Relaxed structures from a DFT study of Br at the Σ3 (112)[1-10] symmetric tilt grain boundary in bcc Mo

They can include metastable forms and reference structures, such as a clean host or a free molecule. Learned potentials proposed many of the starting structures, and made any amorphous part.

A periodic cell (1 Br and 119 Mo atoms), relaxed in r2SCAN with the first 18 atoms held:
120
Lattice="8.9117 0 0 4.4559 8.186 0 0 0 25.8702" pbc="T T T"
Mo 2.228 0.467 0
Mo 6.684 0.467 0
Mo 2.228 3.196 0
Mo 6.684 3.196 0
Mo 6.684 5.924 0
Mo 11.14 5.924 0
Mo 4.456 2.271 1.358
Mo 8.912 2.271 1.358
Mo 4.456 5 1.358
Mo 8.912 5 1.358
Mo 4.456 7.728 1.358
Mo 8.912 7.728 1.358
Mo 4.456 2.271 24.513
Mo 8.912 2.271 24.513
Mo 4.456 5 24.513
Mo 8.912 5 24.513
Mo 4.456 7.728 24.513
Mo 8.912 7.728 24.513
Mo 2.227 1.369 2.611
Mo 6.685 1.369 2.612
Mo 6.684 4.097 2.61
Mo 11.138 4.096 2.61
Mo 6.684 6.827 2.609
Mo 11.139 6.826 2.609
Mo 4.455 0.441 3.895
Mo 8.91 0.438 3.9
Mo 4.455 3.17 3.896
Mo 8.91 3.172 3.896
Mo 4.454 5.896 3.895
Mo 8.91 5.897 3.897
Mo 2.225 2.262 5.173
Mo 6.681 2.262 5.173
Mo 6.677 4.996 5.177
Mo 11.142 4.997 5.177
Mo 6.681 7.719 5.179
Mo 11.138 7.719 5.179
Mo 8.911 1.355 6.449
Mo 4.453 1.35 6.467
Mo 4.454 4.078 6.474
Mo 8.911 4.082 6.471
Mo 4.454 6.819 6.475
Mo 8.91 6.813 6.461
Mo 2.228 3.177 7.742
Mo 6.681 3.177 7.742
Mo 2.232 0.447 7.762
Mo 6.678 0.447 7.761
Mo 6.684 5.898 7.752
Mo 11.137 5.898 7.753
Mo 4.453 2.254 9.041
Mo 8.908 2.288 8.99
Mo 4.453 4.985 9.027
Mo 8.909 5.017 9.039
Mo 4.452 7.716 9.038
Mo 8.909 7.716 9.035
Mo 2.239 1.345 10.314
Mo 6.663 1.346 10.314
Mo 2.216 4.051 10.317
Mo 6.687 4.051 10.316
Mo 6.691 6.762 10.314
Mo 11.125 6.765 10.318
Mo 8.904 3.177 11.548
Mo 4.448 0.434 11.569
Mo 4.449 3.202 11.562
Mo 4.449 5.839 11.553
Mo 8.906 5.878 11.579
Br 8.915 0.511 11.658
Mo 6.677 4.987 12.946
Mo 11.128 4.987 12.947
Mo 2.282 2.291 12.97
Mo 6.612 2.288 12.967
Mo 6.713 7.694 12.953
Mo 11.092 7.697 12.954
Mo 4.447 0.445 14.293
Mo 8.903 0.479 14.307
Mo 4.448 3.179 14.284
Mo 8.903 3.212 14.29
Mo 4.447 5.924 14.304
Mo 8.904 5.938 14.302
Mo 6.674 6.821 15.547
Mo 11.135 6.822 15.549
Mo 2.22 1.371 15.559
Mo 6.678 1.371 15.559
Mo 6.682 4.102 15.56
Mo 11.127 4.101 15.561
Mo 4.45 2.283 16.828
Mo 8.906 2.286 16.828
Mo 4.451 5.01 16.837
Mo 8.906 5.017 16.838
Mo 4.45 7.746 16.82
Mo 8.907 7.746 16.836
Mo 2.223 0.465 18.114
Mo 6.68 0.465 18.115
Mo 2.221 3.194 18.119
Mo 6.681 3.194 18.119
Mo 6.675 5.925 18.119
Mo 11.138 5.924 18.119
Mo 4.452 1.371 19.407
Mo 8.907 1.364 19.404
Mo 4.451 4.097 19.403
Mo 8.907 4.096 19.402
Mo 4.452 6.825 19.407
Mo 8.907 6.826 19.405
Mo 2.223 2.274 20.694
Mo 6.68 2.275 20.694
Mo 6.682 5.004 20.698
Mo 11.135 5.005 20.698
Mo 6.679 7.732 20.697
Mo 11.135 7.732 20.698
Mo 4.453 0.45 21.973
Mo 8.909 0.451 21.974
Mo 4.453 3.178 21.975
Mo 8.909 3.177 21.974
Mo 4.453 5.906 21.972
Mo 8.908 5.905 21.974
Mo 2.227 1.374 23.261
Mo 6.683 1.374 23.261
Mo 6.682 4.102 23.26
Mo 11.138 4.101 23.26
Mo 6.683 6.831 23.26
Mo 11.139 6.831 23.261

A periodic cell (1 Br and 119 Mo atoms), relaxed in r2SCAN with the first 18 atoms held:
120
Lattice="8.9117 0 0 4.4559 8.186 0 0 0 25.8702" pbc="T T T"
Mo 2.228 0.467 0
Mo 6.684 0.467 0
Mo 2.228 3.196 0
Mo 6.684 3.196 0
Mo 6.684 5.924 0
Mo 11.14 5.924 0
Mo 4.456 2.271 1.358
Mo 8.912 2.271 1.358
Mo 4.456 5 1.358
Mo 8.912 5 1.358
Mo 4.456 7.728 1.358
Mo 8.912 7.728 1.358
Mo 4.456 2.271 24.513
Mo 8.912 2.271 24.513
Mo 4.456 5 24.513
Mo 8.912 5 24.513
Mo 4.456 7.728 24.513
Mo 8.912 7.728 24.513
Mo 2.227 1.372 2.612
Mo 6.683 1.371 2.612
Mo 6.682 4.102 2.611
Mo 11.139 4.101 2.61
Mo 6.684 6.83 2.612
Mo 11.139 6.829 2.61
Mo 4.454 0.449 3.896
Mo 8.91 0.448 3.895
Mo 4.454 3.176 3.896
Mo 8.91 3.176 3.896
Mo 4.453 5.904 3.897
Mo 8.911 5.904 3.896
Mo 2.224 2.267 5.176
Mo 6.681 2.271 5.177
Mo 6.681 5 5.176
Mo 11.137 5 5.177
Mo 6.681 7.726 5.175
Mo 11.137 7.728 5.177
Mo 4.455 1.366 6.468
Mo 8.91 1.366 6.467
Mo 4.454 4.094 6.463
Mo 8.909 4.094 6.464
Mo 4.46 6.829 6.463
Mo 8.904 6.828 6.463
Mo 2.227 3.184 7.745
Mo 2.226 0.467 7.767
Mo 6.682 0.458 7.752
Mo 6.681 3.19 7.757
Mo 6.682 5.914 7.766
Mo 11.138 5.92 7.756
Mo 4.457 2.283 9.04
Mo 8.905 2.282 9.039
Mo 4.454 5.02 9.019
Mo 8.908 5.019 9.018
Mo 4.458 7.742 9.041
Mo 8.905 7.742 9.04
Mo 6.68 1.354 10.322
Mo 6.68 4.077 10.335
Mo 11.135 4.118 10.266
Mo 6.68 6.812 10.329
Mo 11.136 6.82 10.313
Mo 2.223 1.374 10.351
Mo 4.469 3.187 11.548
Mo 8.888 3.19 11.549
Mo 4.484 0.413 11.576
Mo 8.871 0.415 11.576
Mo 4.445 5.904 11.573
Mo 8.911 5.903 11.573
Mo 6.676 2.236 12.938
Br 2.224 2.321 12.939
Mo 6.675 5.006 12.938
Mo 11.131 5.002 12.938
Mo 6.675 7.671 12.938
Mo 11.133 7.686 12.938
Mo 4.483 0.405 14.295
Mo 8.87 0.406 14.296
Mo 4.465 3.177 14.321
Mo 8.887 3.176 14.32
Mo 4.444 5.893 14.297
Mo 8.909 5.895 14.298
Mo 2.221 1.366 15.524
Mo 6.679 4.072 15.538
Mo 6.678 6.806 15.545
Mo 6.678 1.348 15.551
Mo 11.133 4.111 15.608
Mo 11.135 6.813 15.56
Mo 4.457 2.276 16.832
Mo 8.903 2.276 16.833
Mo 4.456 7.735 16.832
Mo 8.904 7.736 16.832
Mo 4.453 5.013 16.853
Mo 8.907 5.012 16.853
Mo 2.225 0.462 18.105
Mo 6.681 0.452 18.121
Mo 2.226 3.178 18.127
Mo 6.681 3.184 18.115
Mo 6.681 5.908 18.107
Mo 11.137 5.914 18.115
Mo 4.454 1.361 19.404
Mo 8.909 1.361 19.404
Mo 4.454 4.089 19.408
Mo 8.908 4.089 19.407
Mo 4.459 6.824 19.409
Mo 8.903 6.824 19.409
Mo 2.225 2.264 20.695
Mo 6.681 2.269 20.696
Mo 6.681 4.997 20.696
Mo 11.137 4.997 20.695
Mo 6.681 7.724 20.698
Mo 11.137 7.726 20.695
Mo 4.453 0.445 21.975
Mo 8.911 0.445 21.976
Mo 4.454 3.173 21.975
Mo 8.909 3.174 21.975
Mo 4.453 5.901 21.974
Mo 8.911 5.901 21.975
Mo 2.227 1.371 23.26
Mo 6.683 1.369 23.259
Mo 6.683 4.099 23.261
Mo 11.139 4.098 23.261
Mo 6.684 6.828 23.259
Mo 11.139 6.827 23.261

A periodic cell (1 Br and 119 Mo atoms), relaxed in r2SCAN with the first 18 atoms held:
120
Lattice="8.9117 0 0 4.4559 8.186 0 0 0 25.8702" pbc="T T T"
Mo 2.228 0.467 0
Mo 6.684 0.467 0
Mo 2.228 3.196 0
Mo 6.684 3.196 0
Mo 6.684 5.924 0
Mo 11.14 5.924 0
Mo 4.456 2.271 1.358
Mo 8.912 2.271 1.358
Mo 4.456 5 1.358
Mo 8.912 5 1.358
Mo 4.456 7.728 1.358
Mo 8.912 7.728 1.358
Mo 4.456 2.271 24.513
Mo 8.912 2.271 24.513
Mo 4.456 5 24.513
Mo 8.912 5 24.513
Mo 4.456 7.728 24.513
Mo 8.912 7.728 24.513
Mo 2.228 1.375 2.616
Mo 6.684 1.379 2.613
Mo 6.684 4.107 2.611
Mo 11.139 4.109 2.613
Mo 6.683 6.833 2.609
Mo 11.139 6.834 2.615
Mo 4.454 0.461 3.9
Mo 8.912 0.461 3.9
Mo 4.455 3.189 3.894
Mo 8.911 3.19 3.894
Mo 4.46 5.921 3.898
Mo 8.905 5.922 3.898
Mo 2.226 2.289 5.165
Mo 6.681 2.286 5.183
Mo 6.682 5.011 5.191
Mo 11.138 5.009 5.186
Mo 11.138 7.742 5.176
Mo 6.682 7.753 5.194
Mo 4.461 1.394 6.468
Mo 8.904 1.394 6.468
Mo 4.451 4.123 6.457
Mo 8.915 4.123 6.457
Mo 4.447 6.839 6.459
Mo 8.919 6.838 6.458
Mo 2.226 0.468 7.714
Mo 2.227 3.224 7.741
Mo 6.684 0.476 7.752
Mo 6.682 3.211 7.773
Mo 6.684 5.94 7.758
Mo 11.139 5.952 7.768
Mo 4.486 2.33 9.024
Mo 8.879 2.33 9.025
Mo 4.453 5.038 9.04
Mo 8.91 5.037 9.041
Mo 4.433 7.754 9.009
Mo 8.931 7.754 9.008
Mo 6.68 1.397 10.335
Mo 11.136 4.144 10.332
Mo 6.68 4.151 10.331
Mo 6.68 6.843 10.326
Mo 11.136 6.84 10.341
Br 2.221 1.379 10.533
Mo 4.467 0.517 11.57
Mo 8.887 0.515 11.57
Mo 4.497 3.298 11.593
Mo 8.857 3.297 11.595
Mo 4.455 5.998 11.589
Mo 8.9 5.999 11.588
Mo 11.133 7.722 12.948
Mo 6.675 2.243 12.958
Mo 2.22 2.281 12.967
Mo 6.677 4.953 12.966
Mo 11.131 4.982 12.96
Mo 6.676 7.635 13.036
Mo 4.446 0.406 14.286
Mo 8.906 0.409 14.287
Mo 4.442 3.131 14.304
Mo 8.91 3.132 14.305
Mo 4.429 5.854 14.303
Mo 8.923 5.854 14.303
Mo 6.677 6.782 15.54
Mo 2.223 1.321 15.563
Mo 6.677 1.315 15.556
Mo 2.222 4.043 15.566
Mo 6.678 4.046 15.557
Mo 11.134 6.779 15.561
Mo 4.45 2.241 16.839
Mo 8.908 2.242 16.839
Mo 4.454 4.973 16.843
Mo 8.904 4.973 16.843
Mo 4.454 7.702 16.836
Mo 8.904 7.701 16.837
Mo 2.224 0.424 18.12
Mo 6.68 0.429 18.122
Mo 2.224 3.156 18.123
Mo 6.68 3.156 18.123
Mo 6.679 5.883 18.126
Mo 11.136 5.885 18.121
Mo 4.452 1.34 19.408
Mo 8.908 1.339 19.409
Mo 4.451 4.068 19.408
Mo 8.909 4.069 19.408
Mo 4.452 6.799 19.409
Mo 8.909 6.798 19.408
Mo 2.224 2.253 20.699
Mo 6.681 2.254 20.698
Mo 6.68 4.984 20.697
Mo 11.137 4.982 20.699
Mo 6.68 7.711 20.7
Mo 11.136 7.71 20.699
Mo 4.453 0.435 21.977
Mo 8.909 0.435 21.977
Mo 4.454 3.164 21.976
Mo 8.908 3.164 21.976
Mo 4.454 5.892 21.976
Mo 8.909 5.891 21.976
Mo 2.227 1.366 23.262
Mo 6.683 1.365 23.262
Mo 6.683 4.092 23.263
Mo 11.139 4.094 23.263
Mo 6.683 6.822 23.26
Mo 11.139 6.822 23.262

A slab (1 Br and 120 Mo atoms), relaxed in r2SCAN with the first 18 atoms held:
121
Lattice="8.9117 0 0 4.4559 8.186 0 0 0 37.14" pbc="T T F"
Mo 4.454 2.361 16.59
Mo 8.91 2.361 16.59
Mo 4.454 5.09 16.59
Mo 8.91 5.09 16.59
Mo 4.454 7.818 16.59
Mo 8.91 7.818 16.59
Mo 2.226 0.507 17.919
Mo 6.682 0.507 17.919
Mo 2.226 3.236 17.919
Mo 6.682 3.236 17.919
Mo 6.682 5.965 17.919
Mo 11.138 5.965 17.919
Mo 4.454 2.205 19.281
Mo 8.91 2.205 19.281
Mo 4.454 4.934 19.281
Mo 8.91 4.934 19.281
Mo 4.454 7.663 19.281
Mo 8.91 7.663 19.281
Mo 4.452 0.486 6.511
Mo 8.908 0.485 6.511
Mo 4.452 3.214 6.511
Mo 8.908 3.214 6.511
Mo 4.453 5.943 6.511
Mo 8.908 5.943 6.511
Mo 2.225 1.41 7.585
Mo 6.68 1.41 7.585
Mo 6.681 4.138 7.585
Mo 11.136 4.139 7.585
Mo 6.681 6.867 7.585
Mo 11.136 6.867 7.585
Mo 4.454 2.395 8.878
Mo 8.91 2.395 8.878
Mo 4.454 5.124 8.878
Mo 8.91 5.124 8.878
Mo 4.454 7.852 8.878
Mo 8.91 7.852 8.878
Mo 2.227 0.549 10.158
Mo 6.683 0.549 10.157
Mo 2.227 3.278 10.158
Mo 6.683 3.278 10.157
Mo 6.683 6.006 10.158
Mo 11.138 6.006 10.157
Mo 4.455 1.452 11.486
Mo 8.91 1.452 11.486
Mo 4.454 4.181 11.486
Mo 8.91 4.181 11.486
Mo 4.455 6.91 11.486
Mo 8.91 6.91 11.485
Mo 2.226 2.343 12.752
Mo 6.682 2.343 12.752
Mo 6.682 5.072 12.752
Mo 11.138 5.072 12.752
Mo 6.682 7.8 12.752
Mo 11.138 7.8 12.752
Mo 4.454 0.537 14.034
Mo 8.91 0.537 14.034
Mo 4.454 3.266 14.034
Mo 8.91 3.266 14.034
Mo 4.454 5.994 14.034
Mo 8.91 5.994 14.034
Mo 2.226 1.452 15.311
Mo 6.682 1.452 15.311
Mo 6.682 4.181 15.311
Mo 11.138 4.181 15.311
Mo 6.682 6.909 15.311
Mo 11.138 6.909 15.311
Mo 2.226 1.327 20.533
Mo 6.682 1.329 20.532
Mo 2.227 4.055 20.534
Mo 6.682 4.056 20.534
Mo 6.682 6.786 20.533
Mo 11.138 6.786 20.535
Mo 4.454 0.401 21.832
Mo 8.911 0.401 21.832
Mo 4.454 3.129 21.831
Mo 8.911 3.129 21.831
Mo 4.455 5.857 21.831
Mo 8.91 5.857 21.831
Mo 2.227 2.232 23.102
Mo 6.683 2.229 23.105
Mo 6.683 4.96 23.102
Mo 11.139 4.959 23.102
Mo 6.683 7.686 23.102
Mo 11.139 7.684 23.096
Mo 4.457 1.308 24.395
Mo 8.909 1.308 24.395
Mo 4.455 4.036 24.398
Mo 8.911 4.036 24.398
Mo 4.454 6.765 24.399
Mo 8.912 6.765 24.398
Mo 2.227 0.413 25.659
Mo 6.683 0.42 25.672
Mo 2.227 3.143 25.66
Mo 6.683 3.15 25.661
Mo 6.683 5.868 25.66
Mo 11.139 5.871 25.662
Mo 4.458 2.237 26.991
Mo 8.907 2.237 26.991
Mo 4.46 4.968 26.993
Mo 8.905 4.968 26.994
Mo 4.461 7.692 26.987
Mo 8.905 7.692 26.987
Mo 6.684 1.322 28.219
Mo 2.227 1.362 28.257
Mo 2.227 4.09 28.259
Mo 6.683 4.067 28.281
Mo 6.682 6.81 28.264
Mo 11.139 6.817 28.258
Mo 4.479 3.091 29.542
Mo 8.885 3.091 29.543
Mo 4.466 0.381 29.552
Mo 8.897 0.381 29.552
Mo 4.463 5.822 29.563
Mo 8.901 5.823 29.563
Mo 2.227 2.186 30.618
Mo 11.138 4.877 30.62
Mo 6.683 7.649 30.631
Mo 11.138 7.671 30.633
Mo 6.681 2.151 30.726
Mo 6.683 4.965 30.696
Br 6.681 3.56 32.909

A slab (1 Br and 120 Mo atoms), relaxed in r2SCAN with the first 18 atoms held:
121
Lattice="8.9117 0 0 4.4559 8.186 0 0 0 37.14" pbc="T T F"
Mo 4.454 2.361 16.59
Mo 8.91 2.361 16.59
Mo 4.454 5.09 16.59
Mo 8.91 5.09 16.59
Mo 4.454 7.818 16.59
Mo 8.91 7.818 16.59
Mo 2.226 0.507 17.919
Mo 6.682 0.507 17.919
Mo 2.226 3.236 17.919
Mo 6.682 3.236 17.919
Mo 6.682 5.965 17.919
Mo 11.138 5.965 17.919
Mo 4.454 2.205 19.281
Mo 8.91 2.205 19.281
Mo 4.454 4.934 19.281
Mo 8.91 4.934 19.281
Mo 4.454 7.663 19.281
Mo 8.91 7.663 19.281
Br 2.226 3.881 4.831
Mo 4.444 0.496 6.523
Mo 8.918 0.496 6.521
Mo 4.42 3.173 6.467
Mo 8.943 3.173 6.468
Mo 4.468 5.98 6.516
Mo 8.893 5.979 6.515
Mo 6.681 4.109 7.546
Mo 2.225 1.383 7.636
Mo 6.681 1.448 7.579
Mo 11.137 4.153 7.599
Mo 6.681 6.852 7.573
Mo 11.137 6.902 7.596
Mo 4.455 2.397 8.88
Mo 8.91 2.396 8.881
Mo 4.458 5.124 8.869
Mo 8.906 5.124 8.868
Mo 4.447 7.849 8.894
Mo 8.918 7.848 8.894
Mo 6.683 3.277 10.146
Mo 2.227 0.542 10.155
Mo 6.683 0.547 10.16
Mo 2.227 3.277 10.168
Mo 6.683 5.997 10.152
Mo 11.139 5.997 10.155
Mo 4.455 1.452 11.485
Mo 8.91 1.453 11.484
Mo 4.454 4.179 11.482
Mo 8.911 4.179 11.482
Mo 4.456 6.906 11.488
Mo 8.91 6.906 11.488
Mo 11.138 7.799 12.75
Mo 2.226 2.34 12.753
Mo 6.682 2.344 12.752
Mo 6.682 5.068 12.753
Mo 11.138 5.07 12.754
Mo 6.682 7.797 12.753
Mo 4.456 0.535 14.036
Mo 8.91 0.536 14.035
Mo 4.454 3.264 14.035
Mo 8.91 3.264 14.035
Mo 4.454 5.993 14.035
Mo 8.911 5.993 14.035
Mo 2.226 1.452 15.312
Mo 6.682 1.451 15.312
Mo 6.682 4.179 15.311
Mo 11.138 4.179 15.311
Mo 6.682 6.909 15.311
Mo 11.138 6.908 15.313
Mo 2.227 1.325 20.534
Mo 6.682 1.326 20.534
Mo 2.227 4.055 20.534
Mo 6.683 4.054 20.534
Mo 6.683 6.783 20.534
Mo 11.138 6.783 20.534
Mo 4.455 0.398 21.833
Mo 8.911 0.398 21.832
Mo 4.455 3.127 21.832
Mo 8.911 3.127 21.832
Mo 4.455 5.856 21.832
Mo 8.911 5.856 21.832
Mo 2.228 2.227 23.104
Mo 6.684 2.227 23.104
Mo 6.684 4.956 23.104
Mo 11.139 4.956 23.104
Mo 6.684 7.685 23.104
Mo 11.139 7.685 23.104
Mo 4.456 1.304 24.398
Mo 8.912 1.304 24.398
Mo 4.456 4.033 24.398
Mo 8.912 4.033 24.398
Mo 4.456 6.761 24.398
Mo 8.912 6.761 24.398
Mo 2.228 0.409 25.661
Mo 6.684 0.409 25.661
Mo 2.228 3.138 25.661
Mo 6.684 3.138 25.661
Mo 6.684 5.866 25.661
Mo 11.14 5.866 25.661
Mo 4.456 2.236 26.989
Mo 8.912 2.236 26.989
Mo 4.456 4.965 26.989
Mo 8.912 4.965 26.989
Mo 4.456 7.693 26.989
Mo 8.912 7.693 26.989
Mo 2.228 1.353 28.266
Mo 6.684 1.353 28.266
Mo 2.228 4.082 28.266
Mo 6.684 4.082 28.266
Mo 6.684 6.81 28.266
Mo 11.14 6.81 28.266
Mo 4.456 0.369 29.558
Mo 8.911 0.369 29.558
Mo 4.456 3.097 29.558
Mo 8.912 3.097 29.558
Mo 4.456 5.826 29.558
Mo 8.912 5.826 29.558
Mo 2.228 2.174 30.636
Mo 6.684 2.174 30.636
Mo 6.684 4.902 30.636
Mo 11.14 4.902 30.636
Mo 6.684 7.631 30.636
Mo 11.14 7.631 30.636

A slab (1 Br and 120 Mo atoms), relaxed in r2SCAN with the first 18 atoms held:
121
Lattice="8.9117 0 0 4.4559 8.186 0 0 0 37.14" pbc="T T F"
Mo 4.454 2.361 16.59
Mo 8.91 2.361 16.59
Mo 4.454 5.09 16.59
Mo 8.91 5.09 16.59
Mo 4.454 7.818 16.59
Mo 8.91 7.818 16.59
Mo 2.226 0.507 17.919
Mo 6.682 0.507 17.919
Mo 2.226 3.236 17.919
Mo 6.682 3.236 17.919
Mo 6.682 5.965 17.919
Mo 11.138 5.965 17.919
Mo 4.454 2.205 19.281
Mo 8.91 2.205 19.281
Mo 4.454 4.934 19.281
Mo 8.91 4.934 19.281
Mo 4.454 7.663 19.281
Mo 8.91 7.663 19.281
Br 8.901 1.868 4.234
Mo 8.907 0.462 6.421
Mo 4.453 0.49 6.529
Mo 4.452 3.18 6.526
Mo 8.909 3.267 6.45
Mo 4.452 5.973 6.514
Mo 8.908 5.954 6.514
Mo 2.199 1.397 7.601
Mo 6.706 1.397 7.602
Mo 6.689 4.128 7.58
Mo 11.127 4.128 7.58
Mo 6.667 6.873 7.591
Mo 11.149 6.872 7.591
Mo 4.454 2.396 8.885
Mo 8.91 2.374 8.863
Mo 4.454 5.123 8.885
Mo 8.909 5.116 8.88
Mo 4.455 7.813 8.925
Mo 8.91 7.854 8.888
Mo 2.223 0.543 10.154
Mo 6.686 0.542 10.154
Mo 2.221 3.275 10.152
Mo 6.688 3.274 10.152
Mo 6.689 5.998 10.159
Mo 11.132 5.997 10.159
Mo 4.455 1.452 11.486
Mo 8.91 1.458 11.486
Mo 4.455 4.179 11.484
Mo 8.911 4.175 11.486
Mo 4.455 6.915 11.475
Mo 8.911 6.907 11.488
Mo 2.226 2.34 12.752
Mo 6.682 2.34 12.752
Mo 6.681 5.07 12.751
Mo 11.139 5.07 12.751
Mo 6.68 7.798 12.754
Mo 11.14 7.798 12.754
Mo 4.454 0.536 14.036
Mo 8.91 0.534 14.033
Mo 4.455 3.264 14.036
Mo 8.91 3.266 14.036
Mo 4.454 5.99 14.041
Mo 8.91 5.992 14.036
Mo 2.227 1.451 15.312
Mo 6.682 1.451 15.312
Mo 6.683 4.179 15.312
Mo 11.138 4.178 15.312
Mo 6.683 6.909 15.311
Mo 11.138 6.908 15.311
Mo 2.226 1.326 20.534
Mo 6.683 1.326 20.534
Mo 2.227 4.055 20.534
Mo 6.683 4.055 20.534
Mo 6.683 6.783 20.534
Mo 11.138 6.783 20.534
Mo 4.455 0.399 21.832
Mo 8.911 0.399 21.832
Mo 4.455 3.127 21.832
Mo 8.911 3.127 21.832
Mo 4.455 5.856 21.832
Mo 8.911 5.856 21.832
Mo 2.228 2.228 23.103
Mo 6.684 2.228 23.103
Mo 6.684 4.956 23.103
Mo 11.139 4.956 23.103
Mo 6.684 7.685 23.103
Mo 11.14 7.685 23.103
Mo 4.456 1.305 24.397
Mo 8.912 1.305 24.397
Mo 4.456 4.033 24.397
Mo 8.912 4.033 24.397
Mo 4.456 6.762 24.397
Mo 8.912 6.762 24.397
Mo 2.228 0.41 25.661
Mo 6.684 0.41 25.661
Mo 2.228 3.138 25.661
Mo 6.684 3.138 25.661
Mo 6.684 5.867 25.661
Mo 11.14 5.867 25.661
Mo 4.456 2.237 26.988
Mo 8.912 2.237 26.988
Mo 4.456 4.966 26.988
Mo 8.912 4.965 26.989
Mo 4.456 7.694 26.988
Mo 8.912 7.694 26.988
Mo 2.229 1.354 28.266
Mo 6.684 1.354 28.266
Mo 2.229 4.082 28.266
Mo 6.685 4.082 28.266
Mo 6.684 6.811 28.266
Mo 11.14 6.811 28.266
Mo 4.456 0.37 29.558
Mo 8.912 0.37 29.558
Mo 4.456 3.099 29.558
Mo 8.912 3.099 29.558
Mo 4.456 5.827 29.558
Mo 8.912 5.827 29.558
Mo 2.229 2.175 30.636
Mo 6.685 2.175 30.636
Mo 6.684 4.903 30.636
Mo 11.14 4.903 30.636
Mo 6.684 7.632 30.636
Mo 11.14 7.632 30.636

A slab (1 Br and 119 Mo atoms), relaxed in r2SCAN with the first 18 atoms held:
120
Lattice="8.9117 0 0 4.4559 8.186 0 0 0 37.14" pbc="T T F"
Mo 4.454 2.361 16.59
Mo 8.91 2.361 16.59
Mo 4.454 5.09 16.59
Mo 8.91 5.09 16.59
Mo 4.454 7.818 16.59
Mo 8.91 7.818 16.59
Mo 2.226 0.507 17.919
Mo 6.682 0.507 17.919
Mo 2.226 3.236 17.919
Mo 6.682 3.236 17.919
Mo 6.682 5.965 17.919
Mo 11.138 5.965 17.919
Mo 4.454 2.205 19.281
Mo 8.91 2.205 19.281
Mo 4.454 4.934 19.281
Mo 8.91 4.934 19.281
Mo 4.454 7.663 19.281
Mo 8.91 7.663 19.281
Br 0.921 1.317 5.086
Mo 4.468 0.483 6.538
Mo 8.968 3.244 6.516
Mo 4.469 3.262 6.511
Mo 4.454 5.9 6.542
Mo 8.914 5.945 6.56
Mo 2.244 1.402 7.557
Mo 6.655 1.413 7.637
Mo 6.689 4.129 7.594
Mo 11.131 4.153 7.613
Mo 6.652 6.847 7.64
Mo 11.166 6.868 7.641
Mo 4.452 2.385 8.866
Mo 8.915 2.363 8.857
Mo 4.457 5.107 8.888
Mo 8.905 5.139 8.902
Mo 8.906 7.846 8.893
Mo 4.454 7.86 8.853
Mo 2.224 0.557 10.144
Mo 6.683 0.556 10.154
Mo 2.218 3.272 10.163
Mo 6.695 3.284 10.173
Mo 6.678 6.006 10.159
Mo 11.139 6.003 10.167
Mo 4.451 1.45 11.479
Mo 8.911 1.453 11.484
Mo 4.456 4.174 11.48
Mo 8.91 4.173 11.481
Mo 4.454 6.923 11.455
Mo 8.909 6.911 11.497
Mo 2.223 2.342 12.755
Mo 6.686 2.343 12.756
Mo 6.675 5.078 12.758
Mo 11.146 5.078 12.756
Mo 6.679 7.8 12.75
Mo 11.139 7.803 12.751
Mo 4.454 0.538 14.037
Mo 8.91 0.529 14.03
Mo 4.454 3.264 14.036
Mo 8.911 3.266 14.032
Mo 4.453 5.993 14.039
Mo 8.91 5.993 14.032
Mo 2.226 1.452 15.311
Mo 6.684 1.452 15.311
Mo 6.682 4.181 15.312
Mo 11.137 4.18 15.312
Mo 6.682 6.911 15.316
Mo 11.138 6.91 15.316
Mo 2.227 1.326 20.534
Mo 6.683 1.326 20.533
Mo 2.227 4.054 20.534
Mo 6.683 4.054 20.533
Mo 6.683 6.783 20.534
Mo 11.138 6.783 20.534
Mo 4.455 0.399 21.832
Mo 8.911 0.398 21.832
Mo 4.456 3.127 21.832
Mo 8.911 3.127 21.832
Mo 4.456 5.855 21.832
Mo 8.911 5.856 21.832
Mo 2.228 2.228 23.103
Mo 6.684 2.228 23.103
Mo 6.684 4.956 23.103
Mo 11.14 4.956 23.103
Mo 6.684 7.685 23.104
Mo 11.14 7.685 23.103
Mo 4.457 1.304 24.397
Mo 8.912 1.304 24.397
Mo 4.457 4.033 24.397
Mo 8.912 4.033 24.397
Mo 4.457 6.762 24.397
Mo 8.912 6.762 24.397
Mo 2.229 0.41 25.661
Mo 6.685 0.41 25.661
Mo 2.228 3.138 25.661
Mo 6.684 3.138 25.661
Mo 6.685 5.867 25.661
Mo 11.14 5.867 25.661
Mo 4.456 2.237 26.988
Mo 8.912 2.237 26.988
Mo 4.456 4.965 26.988
Mo 8.912 4.965 26.988
Mo 4.456 7.694 26.989
Mo 8.912 7.694 26.988
Mo 2.229 1.354 28.266
Mo 6.685 1.354 28.266
Mo 2.229 4.082 28.266
Mo 6.685 4.082 28.266
Mo 6.685 6.811 28.266
Mo 11.14 6.811 28.266
Mo 4.456 0.37 29.558
Mo 8.912 0.37 29.558
Mo 4.456 3.099 29.558
Mo 8.912 3.098 29.558
Mo 4.456 5.827 29.558
Mo 8.912 5.827 29.558
Mo 2.229 2.175 30.636
Mo 6.685 2.175 30.636
Mo 6.685 4.904 30.636
Mo 11.141 4.903 30.635
Mo 6.685 7.632 30.636
Mo 11.141 7.632 30.636
